| crystal | functional | remark | result |
|---|---|---|---|
| non-crystalline aluminum yttrium hafnium oxide (Al0.42Y0.33Hf0.25O1.625) | r2SCAN+rVV10 | a learned potential made the glass; this method failed its lab check; its conductivities tend to be low | κ_AF(600 K) 1.06 W/(m·K) |
| amorphous Hf83W17 oxide | r2SCAN+rVV10 | a learned potential made the glass; this method failed its lab check; its conductivities tend to be low | κ_AF(100 K) 0.355 W/(m·K); κ_AF(150 K) 0.479 W/(m·K); κ_AF(200 K) 0.576 W/(m·K); κ_AF(250 K) 0.649 W/(m·K); κ_AF(400 K) 0.774 W/(m·K); κ_AF(500 K) 0.814 W/(m·K) |
| amorphous Si80Al12Ca8 oxide | r2SCAN+rVV10 | a learned potential made the glass; this method failed its lab check; its conductivities tend to be low | κ_AF(100 K) 0.469 W/(m·K); κ_AF(150 K) 0.651 W/(m·K); κ_AF(200 K) 0.778 W/(m·K); κ_AF(250 K) 0.869 W/(m·K); κ_AF(400 K) 1.03 W/(m·K); κ_AF(500 K) 1.09 W/(m·K) |
| non-crystalline Se-Ge-As (30 at.% Ge and 25 at.% As, balance Se) | r2SCAN+rVV10 | a learned potential made the glass; this method failed its lab check; its conductivities tend to be low | κ_AF(600 K) 0.170 W/(m·K) |
| non-crystalline zinc tin gallium oxide (Zn0.53Sn0.39Ga0.08O1.43) | r2SCAN+rVV10 | a learned potential made the glass; this method failed its lab check; its conductivities tend to be low | κ_AF(100 K) 0.462 W/(m·K); κ_AF(150 K) 0.610 W/(m·K); κ_AF(200 K) 0.711 W/(m·K); κ_AF(250 K) 0.781 W/(m·K); κ_AF(400 K) 0.889 W/(m·K); κ_AF(500 K) 0.921 W/(m·K) |
| non-crystalline Al37.6Si6.6O27.9N27.9 | r2SCAN+rVV10 | a learned potential made the glass; this method failed its lab check; its conductivities tend to be low | κ_AF(100 K) 0.555 W/(m·K); κ_AF(150 K) 0.898 W/(m·K); κ_AF(200 K) 1.16 W/(m·K); κ_AF(250 K) 1.35 W/(m·K); κ_AF(400 K) 1.68 W/(m·K); κ_AF(500 K) 1.79 W/(m·K) |
| non-crystalline (Y0.79Al0.16La0.05)2O3 | r2SCAN+rVV10 | a learned potential made the glass; this method failed its lab check; its conductivities tend to be low | κ_AF(600 K) 1.00 W/(m·K) |
| non-crystalline Hf-Ta-O (cation ratio Hf:Ta = 83:17) | r2SCAN+rVV10 | a learned potential made the glass; this method failed its lab check; its conductivities tend to be low | κ_AF(100 K) 0.395 W/(m·K); κ_AF(150 K) 0.546 W/(m·K); κ_AF(200 K) 0.663 W/(m·K); κ_AF(250 K) 0.750 W/(m·K); κ_AF(400 K) 0.894 W/(m·K); κ_AF(500 K) 0.940 W/(m·K) |
| amorphous P9Se51Te40 | r2SCAN+rVV10 | a learned potential made the glass; this method failed its lab check; its conductivities tend to be low | κ_AF(600 K) 0.139 W/(m·K) |
| non-crystalline zirconium zinc oxide (Zr0.63Zn0.37O1.63) | r2SCAN+rVV10 | a learned potential made the glass; this method failed its lab check; its conductivities tend to be low | κ_AF(100 K) 0.502 W/(m·K); κ_AF(150 K) 0.701 W/(m·K); κ_AF(200 K) 0.839 W/(m·K); κ_AF(250 K) 0.933 W/(m·K); κ_AF(400 K) 1.08 W/(m·K); κ_AF(500 K) 1.12 W/(m·K) |
| amorphous Sn61Zn20Hf19 oxide | r2SCAN+rVV10 | a learned potential made the glass; this method failed its lab check; its conductivities tend to be low | κ_AF(100 K) 0.430 W/(m·K); κ_AF(150 K) 0.581 W/(m·K); κ_AF(200 K) 0.689 W/(m·K); κ_AF(250 K) 0.766 W/(m·K); κ_AF(400 K) 0.889 W/(m·K); κ_AF(500 K) 0.926 W/(m·K) |
| non-crystalline Se-As-In (35 at.% As and 17 at.% In, balance Se) | r2SCAN+rVV10 | a learned potential made the glass; this method failed its lab check; its conductivities tend to be low | κ_AF(100 K) 0.151 W/(m·K); κ_AF(150 K) 0.161 W/(m·K); κ_AF(200 K) 0.165 W/(m·K); κ_AF(250 K) 0.167 W/(m·K); κ_AF(400 K) 0.169 W/(m·K); κ_AF(500 K) 0.170 W/(m·K) |
| non-crystalline Te-Ge-As (24 at.% Ge and 20 at.% As, balance Te) | r2SCAN+rVV10 | a learned potential made the glass; this method failed its lab check; its conductivities tend to be low | κ_AF(100 K) 0.120 W/(m·K); κ_AF(150 K) 0.124 W/(m·K); κ_AF(200 K) 0.126 W/(m·K); κ_AF(250 K) 0.127 W/(m·K); κ_AF(400 K) 0.128 W/(m·K); κ_AF(500 K) 0.128 W/(m·K) |
| non-crystalline titanium magnesium oxide (Ti0.62Mg0.38O1.62) | r2SCAN+rVV10 | a learned potential made the glass; this method failed its lab check; its conductivities tend to be low | κ_AF(100 K) 0.566 W/(m·K); κ_AF(150 K) 0.851 W/(m·K); κ_AF(200 K) 1.06 W/(m·K); κ_AF(250 K) 1.20 W/(m·K); κ_AF(400 K) 1.43 W/(m·K); κ_AF(500 K) 1.50 W/(m·K) |
| amorphous Zr64Y36 oxide | r2SCAN+rVV10 | a learned potential made the glass; this method failed its lab check; its conductivities tend to be low | κ_AF(100 K) 0.508 W/(m·K); κ_AF(150 K) 0.714 W/(m·K); κ_AF(200 K) 0.855 W/(m·K); κ_AF(250 K) 0.951 W/(m·K); κ_AF(400 K) 1.09 W/(m·K); κ_AF(500 K) 1.14 W/(m·K) |
| non-crystalline Si25.1La10Al6.7O23.8N34.3 | r2SCAN+rVV10 | a learned potential made the glass; this method failed its lab check; its conductivities tend to be low | κ_AF(100 K) 0.347 W/(m·K); κ_AF(150 K) 0.521 W/(m·K); κ_AF(200 K) 0.653 W/(m·K); κ_AF(250 K) 0.752 W/(m·K); κ_AF(400 K) 0.924 W/(m·K); κ_AF(500 K) 0.984 W/(m·K) |